Calculated properties

* pristine aluminum (111) substrate, C atom (bonded to 2 F and C, and to Al of the surface; one of 2 alike) of intact adsorbed hexafluorobutadiene, surface concentration Γ = 0.91 nm⁻²: r²SCAN+rVV10 (remark: at best metastable, as a reacted form is lower) smallest bond length d(C–F) 1.38 angstrom, longest C-F bond distance 1.39 angstrom, length of the C–C bond 1.50 angstrom, bond length between adsorbate C and surface Al 2.10 angstrom, vertical distance above the highest heavy atom of the adsorbate-free surface 2.4 angstrom